Formula	Space group	Functional	Result
Sr2Ca5Sn3N2	Cmmm	DFT (r2SCAN)	plasma frequency ωp 1.77 eV; √⟨v_F²⟩ 4.57 ×10⁵ m/s; ρλ 76.2 ×10⁻¹⁶ Ω m²; plasma frequency along the direction where it is lowest 0.55 eV; maximum plasma frequency 2.42 eV; resistivity–mean free path product along the best axis 40.4 ×10⁻¹⁶ Ω m²
V4Cr2Si3C3	C2/c, no. 15	DFT (r2SCAN)	plasma frequency ωp 2.58 eV; √⟨v_F²⟩ 2.25 ×10⁵ m/s; ρλ 18.0 ×10⁻¹⁶ Ω m²; plasma frequency along the direction where it is lowest 2.16 eV; maximum plasma frequency 2.77 eV; resistivity–mean free path product along the best axis 16.0 ×10⁻¹⁶ Ω m²
SrLaNi4Si2	P-6m2, no. 187	DFT (r2SCAN)	plasma frequency ωp 5.17 eV; √⟨v_F²⟩ 5.64 ×10⁵ m/s; ρλ 11.1 ×10⁻¹⁶ Ω m²; plasma frequency along the direction where it is lowest 2.03 eV; maximum plasma frequency 6.17 eV; resistivity–mean free path product along the best axis 7.92 ×10⁻¹⁶ Ω m²
Ca3Au2Sb	P-3m1	DFT (r2SCAN)	plasma frequency ωp 2.64 eV; √⟨v_F²⟩ 5.15 ×10⁵ m/s; ρλ 40.2 ×10⁻¹⁶ Ω m²; plasma frequency along the direction where it is lowest 1.96 eV; maximum plasma frequency 2.92 eV; resistivity–mean free path product along the best axis 33.3 ×10⁻¹⁶ Ω m²
MgIr3Si7	R-3c	DFT (r2SCAN)	plasma frequency ωp 2.78 eV; √⟨v_F²⟩ 4.05 ×10⁵ m/s; ρλ 27.5 ×10⁻¹⁶ Ω m²; plasma frequency along the direction where it is lowest 2.78 eV; maximum plasma frequency 2.79 eV; resistivity–mean free path product along the best axis 26.9 ×10⁻¹⁶ Ω m²
TiNbPd2	P4/mmm, no. 123	DFT (r2SCAN)	plasma frequency ωp 5.93 eV; √⟨v_F²⟩ 4.46 ×10⁵ m/s; ρλ 6.71 ×10⁻¹⁶ Ω m²; plasma frequency along the direction where it is lowest 5.57 eV; maximum plasma frequency 6.58 eV; resistivity–mean free path product along the best axis 5.87 ×10⁻¹⁶ Ω m²
FeNi4Ir2	C2/m, no. 12	DFT (r2SCAN)	plasma frequency ωp 4.12 eV; √⟨v_F²⟩ 2.99 ×10⁵ m/s; ρλ 9.79 ×10⁻¹⁶ Ω m²; plasma frequency along the direction where it is lowest 3.58 eV; maximum plasma frequency 4.73 eV; resistivity–mean free path product along the best axis 7.52 ×10⁻¹⁶ Ω m²
Nb6InSn	Pm-3	DFT (r2SCAN)	plasma frequency ωp 3.65 eV; √⟨v_F²⟩ 2.48 ×10⁵ m/s; ρλ 10.1 ×10⁻¹⁶ Ω m²; current spin polarization -11 %